Crystal & System & Theory & Remark & Result \\
\hline
hydroxylated monoclinic HfO2(-111), with 2.3 terminal OH and 2.3 bridging OH per nm² & surface Hf atom (bonded to 7 O and H; 2.0 Å below the adsorbate-free surface's top heavy atom) beside intact adsorbed SiH3(NMe2), coverage 0.76 per nm² & r2SCAN+rVV10 & - & smallest bonded Hf–O distance 2.04 Å; largest bonded Hf–O distance 2.26 Å; d_Hf-H 2.15 Å \\
α-cristobalite SiO2(101) with OSiMe3 and OH coverages of 2.4 and 2.4 nm⁻² & Hf atom (in a molecule with no bond to the surface; bonded to 4 O) of intact adsorbed Hf(OMe)4, adsorbed at a surface density of 0.61 × 10¹⁴ per cm² & r2SCAN+rVV10 & one of several forms of this termination & smallest bonded Hf–O distance 1.91 Å; largest bonded Hf–O distance 1.97 Å; height above the topmost non-hydrogen atom of the adsorbate-free surface 0.6 Å \\